DFT (r2SCAN) gives NbPt₅Zn in P4/mmm, no. 123 a mean Bader basin volume (Nb) of 11.4 Å³, a mean Bader basin volume (Pt) of 18.0 Å³ and a mean Bader basin volume (Zn) of 10.2 Å³.

DFT (r2SCAN) predicts that Ba(BrO₃)₂ (barium bromate) in C2/c, no. 15 has a mean Bader basin volume (Ba) of 24.2 Å³, a mean Bader basin volume (Br) of 15.1 Å³ and a mean Bader basin volume (O) of 16.3 Å³.